DFT results

The O atom (of those within 4 Å) whose 1s level changes most at an O vacancy (charge 0) in amorphous Ga-Zn-O with Ga:Zn = 1:1 was studied in LAK ΔSCF on r2SCAN geometries (remark: not checked against measurements; a learned potential made the glass; some sites include a lasting rearrangement of the glass), where its average O 1s binding energy shift of 32 sites with respect to the O average in the defect-free film equals -0.10 eV, its O 1s core-level binding energy shift relative to the O average in the defect-free film (minimum over 32 sites) equals -1.14 eV, its O 1s core-level shift (CLS) from the mean O 1s BE of the defect-free film, maximum across 32 sites equals 0.72 eV, its O 1s binding energy shift scatter (1σ, 32 sites) equals 0.45 eV, its mean core-level binding-energy shift ΔE_B of O 1s (10 sites bonded to 2 Ga and 1 Zn, zero at the O average of the defect-free film) equals 0.00 eV and its mean core-level binding-energy shift ΔE_B of O 1s (6 sites bonded to 2 Ga and 2 Zn, zero at the O average of the defect-free film) equals 0.21 eV.
bond cleavage in NH₃* yielding NH₂* and H* on the (111) facet of Rh after preadsorption of 1.9 C5H4Et per nm² (in-plane cell area 1.57 nm²) was studied in rev-vdW-DF2, where its d(N–H) at the transition state for the bond being cleaved equals 1.64 Å, its rigid-slab imaginary frequency at the first-order saddle point, given as a positive number equals 902 cm⁻¹, its net Bader charge of the adsorbate at the transition state equals -0.22 e and its ZPE(TS) − ZPE(reactant state) equals -0.27 eV.
The etch step NF3(g) → 3 F (each on 1 Si) + N (on 1 N), with the surface's Si-N parted, and Si-N and Si-N formed (NF3 breaking its N-F bond) on clean (0001)-oriented β-Si₃N₄ surface (simulation cell of 1.50 nm²) was studied in HSE06-D3(BJ)//r2SCAN+rVV10 (remark: not checked against measurements; the surface is metastable, as it has a lower form), where its initial-state adsorption energy E_ad (negative for binding) equals -0.58 eV and its reaction energy from separated reactants to product equals -13.08 eV.
Within rev-vdW-DF2, the band of the Si-O stretch of OH bonded to Hf and Si (one mode per cell) at the reacting site after the step O-HfCl3* + HCOOH → O-HfCl2(O2CH)* + HCl (earlier: HfCl4 binds at O-H and loses Cl as HCl) on Q³ α-cristobalite SiO₂(101) surface (4.9 SiOH nm⁻²) (in-plane cell area of 1.6 nm²) (remark: the product may have lower forms) is found to have an average length of the stretching bonds of 1.693 Å.
Within r2SCAN on HSE06 geometries, an As-on-Ga antisite neighboring a Ga-on-As antisite (As(Ga)–Ga(As)) in ZB gallium arsenide (charge -1, spin 1/2, about C3v symmetry, nucleus: As with 1 Ga at 2.49 Å and 3 As at 2.52 to 2.53 Å, part of the defect, 2.52 Å from the atom with the most spin) (remark: this charge is never the stable one; the isotropic part lacks core polarization; in a test radical the isotropic part was over 25% off the all-electron value) is found to have a ⁷⁵As isotropic hyperfine coupling constant a_iso of 1931 MHz and an axial hyperfine interaction parameter b for ⁷⁵As (where A∥ = a + 2b) of 51.2 MHz.
A Na-for-In substitution (Na(In)) in indium gallium zinc oxide (space group R3m, no. 160) (single-mode relaxation time approximation, ordered lattice, neutral defects, n_def = 1e20 cm⁻³, T = 300 K) was studied in r2SCAN + T-matrix and Boltzmann transport (remark: this method missed its lab check; the real, disordered material conducts heat much less well), where its cut-off frequency below which phonon modes account for 50% of the lattice heat conduction equals 1.3 THz and its phonon mean free path at 50% cumulative thermal conductivity equals 190 nm.
Within r²SCAN, a B-for-Ga substitution neighboring a Be interstitial defect (B(Ga)–Beᵢ) in hexagonal gallium nitride (lowest-energy configuration for each charge state) (remark: not checked against measurements) is found to have a relaxation volume ΔV_rel of the +2 charge state, Fermi energy at the valence band edge of -1.2 Å^3, a relaxation volume ΔV_rel of the +2 charge state, Fermi energy at the conduction band edge of 10.2 Å^3, a dΔE_f/dε for (001) in-plane biaxial strain (positive in tension), q = +2, ε_F = 0 at the VBM of -69 meV/%, a lowest slope of formation energy vs. tensile strain among defect orientations, uniaxial stress along [100], charge +2, Fermi level at the valence band maximum of -51 meV/% and a max ∂E_form/∂ε for [100] uniaxial stress, tension positive, maximum taken over orientations, charge state q = +2, ε_F = VBM of 32 meV/%.
Within r2SCAN-D4/SMD//B3LYP-D4, the aqueous cleavage of the Sn-O bond of Sn(OH)3-OZn(OH)(H2O)2 (a cluster model of an oxide of In, Ga, Zn or Sn, such as IGZO or ITO) by H2O2 (keeping its O-O bond) (1 M etchant, 3 more waters treated explicitly, bond from the metal to the incoming group forms first) (remark: this method missed its lab check; the metal has fewer neighbors than in many solids, so may react far more easily than its film; the metal may hold too few waters; ωB97M-V's barriers on metals are below measured ones; forms with a further bridge, which can be much lower, were left out) is found to have a Δ‡G at 25 °C (greatest increase from the reactants or any preceding local minimum) of 48.6 kJ mol⁻¹ and a log10 of the Eyring rate constant per bond (s⁻¹) at 25 °C and 1 M etchant of 4.3.
Within r²SCAN, a C-for-B substitution neighboring a Si-for-B substitution (C(B)–Si(B)) in cubic boron nitride (charge 0, Cs symmetry, atom: the defect's Si, with 4 N and 1 C as neighbours) is found to have an Einstein frequency along the stiffest axis (all other atoms fixed) of 721 cm⁻¹, a ν̃_E (intermediate-stiffness axis, all other atoms fixed) of 709 cm⁻¹ and a single-atom vibrational frequency in the softest direction with all other atoms frozen of 601 cm⁻¹.
A C atom (in C2H4; bonded to H and C, and to 3 Ta of the surface) of reacted GaEt3 (split into C2H5Ga (on Ta), C2H5 (on Ta), C2H4 (on Ta) and H (on Ta)) on Ta(110) (clean surface) (adsorption density 0.81 nm⁻²) was studied in PBEsol ΔSCF on r2SCAN+rVV10 geometries (remark: its lab check passed, but had no case like this; other products may be lower), where its C 1s binding energy (referenced to the Fermi level, calibrated to one measured line) equals 283.74 eV.
Within PBE0-D3(BJ)/SMD//B3LYP-D4, the aqueous cleavage of the Ge-Si bond of GeH2-Si on an edge of a ten-atom cage cut from silicon and capped with H, as on a (100) face, with Si elsewhere (a cluster model of SiGe) by F⁻ (adduct-free direct pathway, 1 M etchant, 3 added explicit waters) (remark: this method missed its lab check) is found to have a G(reactant complex) − G(separated reactants) at 25 °C of 31.8 kJ mol⁻¹, a Gibbs energy of the first transition state relative to the separated reactants (Ge-F forms, Ge-O forms and Ge-Si breaks, 25 °C) of 158.2 kJ/mol, a relative free energy of the post-cleavage intermediate carrying a new group on its center (25 °C, sum of isolated reactants set to zero) of 155.4 kJ mol⁻¹, a free energy of the second transition state (Ge–F bond breaking and hydrogen transfer) with respect to the isolated reactants at 25 °C of 161.2 kJ mol⁻¹ and a ΔG of the product complex vs. separated reactants (25 °C) of 90.6 kJ mol⁻¹.
An ordered monolayer of the sulfonic acid C10H5F17O3S (R-SO3H → RSO3* + ½ H2, R = 1H,1H,2H,2H-perfluorodecyl) on unmodified aluminum (111) (molecular coverage 2.9 nm⁻², 1 per periodic cell) was studied in rev-vdW-DF2, where its number of gauche defects in the tails equals 0 per cell, its average number of bonds between adsorbate and surface, N_b equals 2 per molecule and its mean O_ads–Al_surf bond length equals 1.96 Å.
La,H-codoped polar orthorhombic HfO₂ (Pca2₁) with La on 3.12% of cation sites and H on 1.56% of anion sites (σ = 0, one Hf₃₁LaO₆₃H SQS supercell, coherent polarization reversal with polar/spacer layer exchange) was studied in DFT-LDA (remark: not checked against measurements; another path to the same state is lower), where its ferroelectric switching barrier equals 132.6 meV per formula unit.
an O vacancy defect near the interface of an amorphous SiO₂ film with a β-Ga₂O₃(010) substrate (0.9 Å into the β-Ga₂O₃ layer from interface 1, site with 3 gallium neighbours) was studied in HSE (remark: one site in one model; a metastable level; this method missed its lab check), where its (+2/+1) defect level above E_V of β-Ga₂O₃ equals 3.09 eV, its transition level below conduction band of β-Ga2O3 (+2/+1) equals 1.10 eV, its (+2/+1) charge transition level above the a-SiO₂ VBM equals 3.62 eV, its depth of the (+2/+1) defect level below the conduction band edge of amorphous SiO₂ equals 3.86 eV, its (+1/0) defect level above E_V of β-Ga₂O₃ equals 2.60 eV and its transition level below conduction band of β-Ga2O3 (+1/0) equals 1.59 eV.
Within LAK on r2SCAN geometries, a Zn atom (bonded to 5 O at 1.92 to 2.46 Å) in amorphous In-Ga-Zn oxide (In:Ga:Zn = 3:2:1) (defect-free, quenched sample 4) (remark: such values missed their lab check; a learned potential made the glass) is found to have a C_Q (e²qQ/h) of ⁶⁷Zn of -27.7 MHz.
Within r²SCAN, an O atom (bonded to 2 Ga and 1 Zn; 2.79 Å from the defect) at an O vacancy holding one H (charge -1; as H on metal; the missing O was bonded to 3 Ga; nearest metals Ga at 1.8 Å, Ga at 1.8 Å, Ga at 2.5 Å, Ga at 3.4 Å and Ga at 3.7 Å) in amorphous Ga-Zn oxide (Ga:Zn = 5:1) (remark: such values missed their lab check; a learned potential made the glass; metals trap two of the electrons) is found to have a ¹⁷O quadrupolar coupling constant C_Q of 5.95 MHz and an asymmetry parameter η of the electric field gradient tensor of 0.37.